Computed values

We ran HSE06 hybrid DFT on a sheet of GeSbTe3 (R3m) (1 layer) and found that its calculated band gap is 0.00 eV.
When the (10-10) surface of AgTlO2 (R-3m) (9.9 Å film) is calculated with DFT-LDA (remark: doubtful: it includes the strain energy of another functional's geometry), the γ_surf is 1.00 J/m².
When epsilon-FeSi (P213) is calculated with optPBE-vdW, the calculated HOMO-LUMO gap is 0.183 eV.
We ran WC on the (10-10) surface plane of Mg3Y3Au2Cu (No. 189) (slab thickness = 13.0 Å) and found that its vacuum work function is 2.60 eV.
We ran PET-OMat-S (machine-learned potential) on FeIrPt6 (No. 139) and found that its G_VRH is 81.69 GPa, its Young's modulus (Voigt–Reuss–Hill average) is 211.1 GPa, its elastic stiffness coefficient c11 is 255.2 GPa, its elastic stiffness coefficient c12 is 141.8 GPa, its elastic stiffness coefficient c13 is 120.5 GPa and its elastic stiffness coefficient c33 is 246.4 GPa.
We ran DFT (PBEsol) on a neutral Mg monovacancy in CaMgRh2Ge2 (No. 12) (24-atom cell, chemical potentials of the pure elements) and found that its formation energy E_f is 1.58 eV.
When the (110) surface of In2AlP3 (Cmc21) (11.9 Å film) is calculated with DFT (PBEsol), the CBM depth below vacuum is 3.83 eV.
We ran mBEEF on the (101) surface plane of Ta5Fe (No. 123) (slab thickness = 12.1 Å) (remark: doubtful: it includes the strain energy of another functional's geometry) and found that its γ_surf is 2.74 J/m².
When AlInO2 (No. 107) is calculated with rSCAN, the energy relative to the composition-weighted average of InO and AlO in their I4/mmm forms is -36.37 meV atom⁻¹.
We ran DFT-LDA on Cd substituting for Zn (site 1 of 3) in Hg2Zn3Se5 (No. 8) (substituted fraction x = 1/9) (remark: doubtful: it includes the strain energy of another functional's geometry) and found that its ΔE_sub is 0.24 eV.
When Ru substituting for Cd in chalcopyrite CdSnAs2 (I-42d) (1 in 8) is calculated with MS-PBEl (remark: doubtful), the net spin magnetic moment per cell is 0.247 μ_B and the maximum site-projected spin moment is 0.103 μ_B.
When the (100) surface plane of IrNi4 (No. 87) (slab thickness = 8.4 Å) is calculated with HSE06 hybrid DFT, the magnetization M is 0.95 μB per atom.